hexagonal La₂O₃, complex formed by an Y substitutional on La and an Y substitutional on La, charge +1, spin 1/2, about Cs symmetry, nucleus: La with 7 O at 2.35 to 2.74 Å, 4.76 Å from the atom with the most spin | r2SCAN on HSE06 geometries (remark: the isotropic part lacks core polarization) | isotropic hyperfine constant a_iso of ¹³⁹La 8.51 MHz | anisotropic HF constant b of ¹³⁹La (defined by A∥ = a + 2b) 5.48 MHz